ωB97M-V/SMD//B3LYP-D4 with no outer waters gives the neutral complex [Cu(C8H4O4)(H2O)5] in water (octahedral, doublet, ligand bound by 1 carboxyl O; ligand, in any protonation state: phthalate) an intrinsic atomic orbital charge on Cu of 1.44 e, an intrinsic atomic orbital charge on the phthalate ligand of -1.57 e, a mean intrinsic atomic orbital charge per water ligand of 0.03 e, an intrinsic atomic orbital charge on the most positive H of 0.439 e and a spin population on Cu of 0.79.